{"compound": "CaHoCd4", "space_group": "P6/mmm", "method": "r2SCAN, harmonic", "lowest zone-center optical phonon frequency from r2SCAN (imaginary modes shown as negative) [1/cm]": 61, "r2SCAN maximum zone-center phonon frequency without the nonanalytic correction [1/cm]": 172, "lowest r2SCAN phonon frequency at zone-boundary points q = G/2 (negative if imaginary) [1/cm]": 29, "softest unstable phonon frequency calculated with the r2SCAN functional (negative, or 0 if there is none) [1/cm]": 0, "maximum phonon frequency (r2SCAN) [1/cm]": 175, "average phonon frequency (r2SCAN) [1/cm]": 100}